Calculated properties

r²SCAN + one-dimensional multiphonon theory with HSE06 coupling predicts that Si at the Hf position paired with Si at the Hf position in monoclinic HfO<sub>2</sub> (net magnetization 0 μB (q = 0), 1 μB (q = -1)) (remark: one charge is never the lowest (negative U); one vibration describes it poorly; from an extrapolated curve; such values missed their lab check badly, and real capture can be far faster) has a direct NMP electron capture cross section, 300 K, charge state 0 of 2.4e-24 cm².

r²SCAN + one-dimensional multiphonon theory with HSE06 coupling gives Sc at the Si position paired with Sc at the Si position in 4H-SiC (kk configuration on Si sites, total magnetic moment 0 μ_B for q = 0 and 1 μ_B for q = -1, metastable configuration for q = -1) (remark: the spin is unsure; may be a broken-symmetry spin state; the carrier moves to other atoms on the way, and a lower barrier may exist; near or past the s-wave limit, so it only shows fast capture; such values missed their lab check badly, and real capture can be far faster) a hole capture cross-section σ<sub>p</sub> at room temperature via direct multiphonon emission, defect charge q = -1 before capture of 3.5e-13 cm².